- diamond cubic elemental silicon, Pt_Si, charge -1, spin 1/2, about C1 symmetry, nucleus: Si with 4 Si at 2.35 to 2.38 Å, 3.76 Å from the atom with the most spin: DD-PBE0 on HSE06 geometries (remark: not the lowest state that a search found; the ground state is unsure) Voronoi spin population of the atom 0.026 electrons